First-principles data

| Formula | Space group | Theory | Magnetic moment [μB per atom] |
|---|---|---|---|
| BaCuSc(CN2)3 | P6_3, no. 173 | r2SCANh | 0.00 |
| ZrCl2 | C2/m | r2SCAN+D4 | 0.00 |
| CsSr2ReO6 | C2/m, no. 12 | DFT-r2SCAN | 0.00 |
| ZnSn2Cl6 | P2_1/c, no. 14 | r2SCAN+rVV10 | 0.00 |